Ti5Se4 (I4/m), Li substituting for Ti (12-fold site), 4% Li; r2SCAN+D3(BJ)-ATM; density of states N(E) averaged over approximately E_F ± 0.4 eV: 0.703 states/eV per atom
rhombohedral SnZnGe2O6 (R3, rhombohedral), point defect F_i^{0}, supercell of 40 atoms; DFT-HSE06; density of states N(E) averaged over approximately E_F ± 0.4 eV: 0.036 states/eV per atom
cubic Mg3ZrIr4 (Im-3m, cubic), point defect Ir_Zr^{0}, supercell of 32 atoms; rSCAN; density of states N(E) averaged over approximately E_F ± 0.4 eV: 0.429 states/eV per atom
Sc4AuGa3 (Pmm2), neutral Sc interstitial, 32-atom cell; DFT-HSE06; density of states N(E) averaged over approximately E_F ± 0.4 eV: 0.522 states/eV per atom
tetragonal TiTa3 (P4/mmm, tetragonal), point defect V_Ti^{0}, supercell of 32 atoms; DFT-PBEsol; density of states N(E) averaged over approximately E_F ± 0.4 eV: 1.329 states/eV per atom
tetragonal Y2IrPd3Ga4 (P-4m2, tetragonal), point defect V_Ga^{0} (site 3 of 3), supercell of 30 atoms; TM; density of states N(E) averaged over approximately E_F ± 0.4 eV: 0.543 states/eV per atom
famatinite-type Cu3AsSe4; optPBE-vdW; density of states N(E) averaged over approximately E_F ± 0.4 eV: 0.496 states/eV per atom
WPd12 (Im-3); DFT-PBEsol; density of states N(E) averaged over approximately E_F ± 0.4 eV: 1.136 states/eV per atom